Calculations on Laves phase KBi2 with DFT-r2SCAN (remark: doubtful: the k-mesh, or the interpolation on it, may be too coarse) yield a density of states within about 0.4 eV of the Fermi level of 0.267 states/eV per atom.